DFT-PBEsol predicts that ZrNb3 in P2/m has a Zr-site bond length averaged over the 14 nearest neighbours of 3.083 angstrom.